Simulation summary

D022 TaNi₃ by r²SCAN+rVV10 → formation energy -0.34 eV/atom
Ga₂InSb₂ (space group P3̄m1) by DFT-r2SCAN → formation energy 0.00 eV/atom
GaSBr (space group Pmn2₁) by MACE-MPA-0+D3(BJ) (machine-learned potential) → formation energy -0.96 eV/atom
YAl2GaN4 (space group Pm) by DFT-HSE06 → formation energy -1.12 eV/atom
NaCuHgSiS4 (space group I-4) by DFT-PBEsol → formation energy -0.60 eV/atom
Sc4InB2S (space group P-6m2) by LAK → formation energy -0.68 eV/atom
Ta2AgPt5 (space group P4/mmm) by DFT-PBEsol → formation energy -0.58 eV/atom
ZrTaGe₂Si₂ (space group C2/m) by DFT-r2SCAN → formation energy -0.23 eV/atom
HfTi₂Cu₃ (space group P3̄m1) by DFT-PBEsol → formation energy -0.06 eV/atom
Ca4PAsI2 (space group P2/m) by PET-MAD-S 1.6+D3(BJ) (machine-learned potential) → formation energy -1.76 eV/atom
TaWMoN₃ (space group R3) by GAM → formation energy 0.17 eV/atom
YHfRuAg (space group P4mm) by DFT-r2SCAN → formation energy -0.41 eV/atom
AgInSb (space group Ima2) by AM05 (remark: doubtful: it includes the strain energy of another functional's geometry) → formation energy 0.02 eV/atom
V₃RuN (space group Pm3̄m) by DFT-HSE06 → formation energy -0.63 eV/atom
MnGaAl (space group P42/mmc) by DFT-r2SCAN (remark: doubtful) → formation energy -0.17 eV/atom
Cu2Si (space group Immm) by DFT-HSE06 → formation energy 0.03 eV/atom
ordered HgS₀.₂Se₀.₈ (space group I4/mmm) by vdW-DF-C09 → formation energy -0.35 eV/atom
InGeSb (space group R3̄m) by DFT-r2SCAN → formation energy 0.00 eV/atom
Ta3RuVN5 (space group P3m1) by MACE-MPA-0 (machine-learned potential) → formation energy -0.69 eV/atom
Mn₂FeSi (space group F4̄3m) by RPA@PBEsol (remark: not the ground state; doubtful: it includes the strain energy of another functional's geometry) → formation energy -0.29 eV/atom
As₂S₃ (space group Pnma) by rVV10 → formation energy -0.23 eV/atom [lab value: As2S3 (α, orpiment, P21/c): formation enthalpy -85.8 kJ/mol (298.15 K)]
SrTlB₂O₆ (space group R3̄) by MACE-MPA-0 (machine-learned potential) → formation energy -2.15 eV/atom
Ca₂Zn₃Se₃TeS (space group Cm) by PET-OMat-S (machine-learned potential) → formation energy -1.06 eV/atom
SrAl₂ (space group I4₁/amd) by PET-MAD-S 1.6 (machine-learned potential) → formation energy -0.26 eV/atom
ordered Mg₀.₅Cd₀.₅S (space group I4̄2d) by DFT-r2SCAN → formation energy -1.25 eV/atom
InGa4P2As3 (space group R3m) by PET-OMat-S (machine-learned potential) → formation energy -0.32 eV/atom
Hf₄Au₄InGa₃ (space group P4̄3m) by MACE-MPA-0 (machine-learned potential) → formation energy -0.38 eV/atom
NaAuF₂ (space group P6₃/mmc) by r²SCAN+rVV10 → formation energy -1.70 eV/atom
HfZrCo4 (space group F-43m) by DFT-HSE06 (remark: doubtful: it includes the strain energy of another functional's geometry) → formation energy 0.20 eV/atom
ordered Sr₀.₅Ca₀.₅Te (space group P4/mmm) by PET-OMAD-S+D3(BJ) (machine-learned potential) → formation energy -1.71 eV/atom
ScPtF₆ (space group P1̄) by DFT-PBEsol → formation energy -2.45 eV/atom
Ba₂Ca₂GaSn (space group P1̄) by PET-OMAD-S (machine-learned potential) → formation energy -0.39 eV/atom